Computed values

- aqueous cleavage of the Si-O bond of Si(OSi(OH)3)(OH)2-OSi(OH)3 (a cluster model of SiO2) by water (helped by H3PO4), 3 further explicit waters, etchant at 1 mol/L, associative path: ωB97M-V/SMD//B3LYP-D4 (remark: this method missed its lab check) complexation free energy at 25 °C (reactant complex minus separated reactants) 7.4 kJ mol⁻¹, Gibbs free energy of the intermediate (adduct) relative to the separated reactants at 25 °C 53.7 kJ mol⁻¹, ΔG_TS2 (Si-O breaking + 2 H transfers, T = 25 °C, relative to the free reactants) 79.0 kJ mol⁻¹, ΔG(separated reactants → product complex) at 25 °C 19.4 kJ mol⁻¹
- low-k OSG Si-O scission by HF with HCl (aqueous, cluster model Si(OSiH3)(CH3)2-OSiH3), 3 further explicit waters, etchant at 1 mol/L, its parts already together, associative path: ωB97M-V/C-PCM//B3LYP-D4 (remark: this method missed its lab check) complexation free energy at 25 °C (reactant complex minus separated reactants) 32.0 kJ mol⁻¹, ΔG_TS1 vs. isolated reactants (Si–F bond making plus 3 H transfers, T = 25 °C) 81.8 kJ mol⁻¹, Gibbs free energy of the intermediate (adduct) relative to the separated reactants at 25 °C 67.3 kJ mol⁻¹, ΔG(separated reactants → product complex) at 25 °C 19.0 kJ mol⁻¹